Simulation summary

Within DFT-r2SCAN, Zn(BF4)F (space group C2/c, monoclinic) is found to have a net spin moment of 0.00 Bohr magnetons per atom.